Calculated properties

With PBEsol, we obtain for Cl_N in an amorphous HfO2/amorphous SiO2 stack between TiN(001) electrodes with 1.7 excess O per nm² (in the electrode's outer plane at interface 1 (with the amorphous HfO2), at a site bonded to 5 Ti, 8.6×10¹³ per cm²) (remark: one site in one model) a Bader charge on Cl of -0.75 e.
Calculations on the point defect Cl_Se in rhombohedral bismuth selenide in #166 (Wyckoff 6c, CN = 3 (Bi), d_avg = 2.85 Å) with r2SCAN+rVV10 yield a net atomic charge of Cl from Bader analysis, defect charge state +1 of -0.63 e.